a-InGaZnO4 functionalized with OH at 6.9 groups/nm², surface Zn atom (bonded to 4 O; 2.5 Å below the adsorbate-free surface's top heavy atom) beside reacted ClF3 (split into ClF2O (with O from the slab, on In) and F (on In)), coverage 0.86 per nm² by PBEsol ΔSCF on r²SCAN+rVV10 geometries (remark: its lab check passed, but had no case like this; one small patch, and a learned potential made the glass; the surface is metastable, as it has a lower form; other products may be lower) => Zn 2p3/2 chemical shift referenced to the substrate's own Zn 2p3/2 line 0.30 eV